Calculated properties

Zr10CrW in P-1 | PET-OMat-S (machine-learned potential) | lowest optical phonon at the zone centre (negative if imaginary): 47.16 cm⁻¹
TaVMoGa4 in I-4m2 | LDA (remark: doubtful: the average over energy may be far from the value at the Fermi level itself, and can even change the other way) | density of states within about 0.2 eV of the Fermi level: 0.670 states/eV per atom